Calculated properties

Within r²SCAN+rVV10 on rescaled r²SCAN geometries, one iodine atom captured by a single vacancy in cubic Mo [Im-3m, cubic] (iodine with 14 Mo in its first coordination shell) (remark: not checked against measurements; the small cell strains the interstitial, raising its energy) is found to have an Eb of interstitial I to the vacancy (no ZPE, Eb > 0 for attraction) of 10.84 eV and a zero-point-corrected vacancy binding energy E_bind of interstitial I (ZPE from r2SCAN, positive when binding is favorable) of 10.86 eV.